PET-OMat-S (machine-learned potential) gives Pt₄Au₂Ag₃ (C2/m) a Voigt–Reuss–Hill shear modulus of 37.02 GPa, a Young's modulus (Voigt–Reuss–Hill average) of 103.0 GPa, a Poisson's ratio (Hill) of 0.391, a polycrystalline longitudinal elastic wave velocity v_l of 3.534 km/s, a transverse acoustic velocity v_T in polycrystalline form of 1.495 km/s and a Debye temperature from elastic wave velocities of 196.9 K.
DFT (PBEsol) gives CaMg₂AsSb (P3m1) a Voigt–Reuss–Hill shear modulus of 31.37 GPa, a Young's modulus (Voigt–Reuss–Hill average) of 77.05 GPa, an elastic modulus C11 of 90.79 GPa, an elastic modulus C12 of 33.15 GPa and an elastic modulus C13 of 25.54 GPa.
AM05 gives antifluorite dipotassium monoxide a Voigt–Reuss–Hill shear modulus of 13.10 GPa, a Young's modulus (Voigt–Reuss–Hill average) of 34.09 GPa, an elastic modulus C11 of 64.21 GPa, an elastic modulus C12 of 10.68 GPa and an elastic modulus C44 of 7.76 GPa.
DFT (PBEsol) predicts that LaKF₄ (P4/mmm) (on the lattice of LaAgF4) has a Voigt–Reuss–Hill shear modulus of 32.19 GPa, a Young's modulus (Voigt–Reuss–Hill average) of 85.46 GPa, an elastic modulus C11 of 157.5 GPa, an elastic modulus C12 of 61.93 GPa and an elastic modulus C13 of 55.12 GPa.
MACE-MPA-0 (machine-learned potential) gives Ca₂Cd₄Zn₃Ga (P4̄m2) a Voigt–Reuss–Hill shear modulus of 7.32 GPa, a Young's modulus (Voigt–Reuss–Hill average) of 20.72 GPa, an elastic modulus C11 of 43.49 GPa, an elastic modulus C12 of 37.10 GPa, an elastic modulus C13 of 37.34 GPa and an elastic modulus C33 of 67.01 GPa.
DFT (r2SCAN) predicts that PdP₂ (palladium diphosphide) (Pa3̄) has a Voigt–Reuss–Hill shear modulus of 100.4 GPa, a Young's modulus (Voigt–Reuss–Hill average) of 247.4 GPa, an elastic modulus C11 of 344.4 GPa, an elastic modulus C12 of 58.64 GPa and an elastic modulus C44 of 79.03 GPa.
SevenNet-l3i5 (machine-learned potential) gives NaAlSiSe₄ (I4̄) a Voigt–Reuss–Hill shear modulus of 9.07 GPa, a Young's modulus (Voigt–Reuss–Hill average) of 24.03 GPa, an elastic modulus C11 of 38.62 GPa, an elastic modulus C12 of 12.20 GPa, an elastic modulus C13 of 18.55 GPa and an elastic modulus C33 of 29.73 GPa.
DFT (PBEsol) gives LiAgMoO₄ (I4̄) a Voigt–Reuss–Hill shear modulus of 9.88 GPa, a Young's modulus (Voigt–Reuss–Hill average) of 27.34 GPa, an elastic modulus C11 of 46.01 GPa, an elastic modulus C12 of 28.84 GPa and an elastic modulus C13 of 40.25 GPa.